First-principles data

## Al3MnSc3Si2 (10-10) (P-62m), 11.4 Å film
DFT (PBEsol) results
remark: not the ground state
magnetic moment: 0.12 μB/atom

## Ta5Fe (P4/mmm), (110) surface, 9.0 Å film
BEEF-vdW results
magnetic moment: 0.10 μB/atom